Y4Ag4SeS3Te4 in Pm
functional: HSE06
mean nearest-neighbour (NN) distance of selenium for a coordination number of 7: 3.036 Å
mean nearest-neighbour (NN) distance of sulfur for a coordination number of 7: 2.996 Å